Task: estimate the transition-state theory on optB88-vdW//r²SCAN+rVV10 (no better than guessing on published processes) result for the initial uptake of tetrakis(tert-butoxo)hafnium after the inhibitor trimethoxy(propyl)silane (100 Pa; a layer with a one-molecule gap in each cell wherever it stays) on bare W(110) vs. amorphous Si₃N₄ (4.3 nm⁻² NH₂, 4.3 nm⁻² NH) (gas-phase precursor at a pressure of 10 Pa) (remark: r2SCAN+rVV10 missed its lab check on sticking probabilities; first steps on ideal surfaces, not a film's selectivity; one patch of a glass that a learned potential made; the slab has a lower form; this approach missed its lab check on selectivity).
Answer: log10 of the uptake rate on W(110) over that on Si3N4 (150 °C) -0.1